Task: estimate the r2SCAN+rVV10 result for a free-standing (100) slab of nonpolar orthorhombic (Pbcn) HfO₂ with 6 cation layers (-1.5% biaxially strained bare slab, indexed to a 4.9 × 5.7 × 5.2 Å cell) (remark: not checked against measurements).
Answer: average bond length in cation layer 1 from the surface (averaged over both surfaces) 2.013 Å, average bond length in cation layer 2 from the surface (averaged over both surfaces) 2.079 Å and average bond length in cation layer 3 from the surface (averaged over both surfaces) 2.077 Å

Q: What does r2SCAN+rVV10 give for a free-standing (010) film of 6 cation layers cut from polar orthorhombic (Pca21) ZrO2 (polar axis c, with 1 H2O taken up on each face per 27 Å² cell) (remark: not checked against measurements)?
A: The average bond length in cation layer 1 from the surface (averaged over both surfaces) is 2.115 Å, the average bond length in cation layer 2 from the surface (averaged over both surfaces) is 2.149 Å and the average bond length in cation layer 3 from the surface (averaged over both surfaces) is 2.152 Å.

Task: estimate the r2SCAN+rVV10 result for a free-standing (100) film of 7 cation layers cut from monoclinic (P21/c) Hf0.5Zr0.5O2 (Hf and Zr in alternate planes, bare) (remark: not checked against measurements).
Answer: mean bond length in cation plane 1 from the higher-E_vac surface 2.078 Å, mean bond length in cation plane 2 from the higher-E_vac surface 2.130 Å, mean bond length in cation plane 3 from the higher-E_vac surface 2.135 Å, mean bond length in cation plane 4 from the higher-E_vac surface 2.135 Å, mean bond length in cation plane 5 from the higher-E_vac surface 2.133 Å and mean bond length in cation plane 6 from the higher-E_vac surface 2.148 Å